Crystal  Symmetry  Case  Theory  Computed VBM–CBM gap [eV]
InWTi$_2$  #123  uniaxially strained by +3% along [110]  HSE  0.00